DFT results

Q: What does DFT-r2SCAN give for As2 Hf1 Mg1 (#164)?
A: The volume per atom is 20.6 Å³/atom.

Task: estimate the DFT-r2SCAN result for Co12 In1 N3 Zn3 (#99).
Answer: ΔE_f 0.01 eV atom⁻¹

Task: estimate the DFT-HSE06 result for Cs1 Mg4 Sb3 (#123).
Answer: calculated lowest direct bandgap 1.60 eV and calculated fundamental gap including spin–orbit effects 1.25 eV

Task: estimate the DFT-r2SCAN result for the Au1 Cu3 O4 (001) surface (#10) (slab: large).
Answer: r2SCAN-calculated fluorine adsorption energy ΔE_F 0.90 eV

Task: estimate the DFT-r2SCAN result for Ag2GeO3 (P212121).
Answer: density ρ 6.50 g/cm^3, decomposition energy (negative if stable) 15 meV atom⁻¹ and cohesive energy of the solid 4.00 eV atom⁻¹

Task: estimate the r2SCAN+U+rVV10 result for F1 O2 V1 (#15).
Answer: net magnetic moment μ 0.00 μB per atom

Q: What does r2SCAN+U give for Co2 La2 O6 Sr1 (#12)?
A: The density ρ is 6.30 g/cm^3 and the decomposition energy (negative if stable) is 29 meV atom⁻¹.

Q: What does DFT-r2SCAN give for BaCd4Al12Te3Se6S12 (Fmm2)?
A: The density ρ is 3.60 g/cm^3, the decomposition energy (negative if stable) is 48 meV atom⁻¹ and the cohesive energy of the solid is 3.88 eV atom⁻¹.